RPBE//rev-vdW-DF2 predicts that the reaction SiH2Cl2* → SiH2Cl* + Cl* on Si-terminated PtSi(011) (axes b < a < c) precovered with 15.8 Si per nm² (1.58 nm² cell) (remark: not checked against measurements; the surface itself rearranges; the layer rearranges into a lower form than its reference; the search may have missed a lower arrangement of the layer) has an energy change of the surface reaction, each species adsorbed on its own of -1.07 eV.